Simulation summary

1. orthorhombic AgAuCu$_{2}$Co$_{2}$Sn$_{2}$ (Pmmm), superlattice with 2/2 periodicity: r2SCAN near-Fermi-level density of states (DOS, window half-width ≈ 0.4 eV) 0.457 states/eV per atom, spin polarization ratio near the Fermi energy -33.50 %, largest local magnetic moment (spin contribution) 1.775 μ_B
2. CrTi2HfN4 (Cm): WC near-Fermi-level density of states (DOS, window half-width ≈ 0.4 eV) 0.303 states/eV per atom, spin polarization ratio near the Fermi energy -27.03 %, largest local magnetic moment (spin contribution) 1.225 μ_B
3. tetragonal LiMgYAg (I$\bar{4}$m2), superlattice with 3/3 periodicity: PBEsol near-Fermi-level density of states (DOS, window half-width ≈ 0.4 eV) 0.796 states/eV per atom
4. Ba2Au2GaSn (Pmc21), 1 + 1 superlattice: LDA near-Fermi-level density of states (DOS, window half-width ≈ 0.4 eV) 0.614 states/eV per atom
5. HfTiC (R3m), 1 + 1 superlattice: LDA near-Fermi-level density of states (DOS, window half-width ≈ 0.4 eV) 0.478 states/eV per atom
6. orthorhombic Co$_{8}$NiPd (Pmmn), superlattice with 2/2 periodicity: PBEsol near-Fermi-level density of states (DOS, window half-width ≈ 0.4 eV) 1.101 states/eV per atom, spin polarization ratio near the Fermi energy -64.95 %, largest local magnetic moment (spin contribution) 1.738 μ_B
7. tetragonal Nb$_{6}$CoRh (P$\bar{4}$m2), superlattice with 2/2 periodicity: r2SCAN+rVV10 near-Fermi-level density of states (DOS, window half-width ≈ 0.4 eV) 0.859 states/eV per atom
8. MnVFeSi (F-43m), 1 + 1 superlattice: LDA (remark: not the ground state) near-Fermi-level density of states (DOS, window half-width ≈ 0.4 eV) 1.021 states/eV per atom, spin polarization ratio near the Fermi energy 3.06 %, largest local magnetic moment (spin contribution) 1.810 μ_B
9. orthorhombic HfTiNb$_{4}$ (Amm2), superlattice with 1/1 periodicity: r2SCAN+SOC near-Fermi-level density of states (DOS, window half-width ≈ 0.4 eV) 1.375 states/eV per atom
10. cubic V$_{6}$GaIr (Pm$\bar{3}$), superlattice with 1/1 periodicity: OFR2 near-Fermi-level density of states (DOS, window half-width ≈ 0.4 eV) 0.926 states/eV per atom
11. orthorhombic SrLaRh (Cmcm): r2SCAN+rVV10 near-Fermi-level density of states (DOS, window half-width ≈ 0.4 eV) 0.701 states/eV per atom
12. orthorhombic Ti$_{2}$Ir$_{2}$SiGe (Pmn2$_{1}$): LDA near-Fermi-level density of states (DOS, window half-width ≈ 0.4 eV) 0.671 states/eV per atom
13. monoclinic VCrB$_{2}$ (C2/m), superlattice with 4/4 periodicity: PBEsol near-Fermi-level density of states (DOS, window half-width ≈ 0.4 eV) 0.523 states/eV per atom
14. orthorhombic PtRhIn$_{4}$ (Pmmn), superlattice with 2/2 periodicity: BLYP (remark: doubtful: the k-mesh, or the interpolation on it, may be too coarse) near-Fermi-level density of states (DOS, window half-width ≈ 0.4 eV) 0.437 states/eV per atom
15. cubic Mg$_{2}$YAg (F$\bar{4}$3m): HSE06 near-Fermi-level density of states (DOS, window half-width ≈ 0.4 eV) 0.509 states/eV per atom
16. GaAlNi4Si2Ge4 (P1), 1:1 superlattice: SG4 near-Fermi-level density of states (DOS, window half-width ≈ 0.4 eV) 0.256 states/eV per atom